## gaseous GeMeI2, name: diiodo(methyl)germanium
r2SCAN-D4//ωB97X-D3(BJ) results
remark: not checked against measurements; probably a little low, as the bonds to iodine come out too short
vertical electron affinity: 2.08 eV
vertical electron detachment energy of the anion: 3.30 eV

## gaseous CFBr2I, name: dibromofluoroiodomethane
ωB97M-V//ωB97X-D3(BJ) results
remark: not checked against measurements
vertical electron affinity: 0.66 eV
adiabatic electron affinity (EA_a): 1.68 eV
vertical electron detachment energy of the anion: 2.79 eV

## gaseous CuCl(vtms), name: chloro(vinyltrimethylsilane)copper
r2SCAN-D4//ωB97X-D3(BJ) results
remark: not checked against measurements
vertical electron affinity: 0.32 eV
adiabatic electron affinity (EA_a): 0.80 eV
vertical electron detachment energy of the anion: 1.14 eV

## gaseous HfO, name: hafnium monoxide
CCSD(T)//ωB97X-D3(BJ) results
remark: not checked against measurements; includes a large, rough spin-orbit shift
vertical electron affinity: 0.48 eV
adiabatic electron affinity (EA_a): 0.58 eV
vertical electron detachment energy of the anion: 0.63 eV

## gaseous MoClI, name: chloroiodomolybdenum
B2GP-PLYP-D3(BJ)//ωB97X-D3(BJ) results
remark: not checked against measurements; probably a little low, as the bonds to iodine come out too short
vertical electron affinity: 1.89 eV
vertical electron detachment energy of the anion: 2.79 eV

## gaseous TiFCl, name: chlorofluorotitanium
PBE0-D3(BJ)//ωB97X-D3(BJ) results
remark: not checked against measurements
vertical electron affinity: 0.97 eV

## gaseous RuO4, name: ruthenium tetroxide
PBE0-D3(BJ)//ωB97X-D3(BJ) results
remark: not checked against measurements
vertical electron affinity: 2.72 eV
adiabatic electron affinity (EA_a): 3.14 eV

## gaseous SnH2I, name: dihydridoiodotin
CCSD(T)//ωB97X-D3(BJ) results
remark: not checked against measurements; probably a little low, as the bonds to iodine come out too short
vertical electron affinity: 1.96 eV
vertical electron detachment energy of the anion: 3.09 eV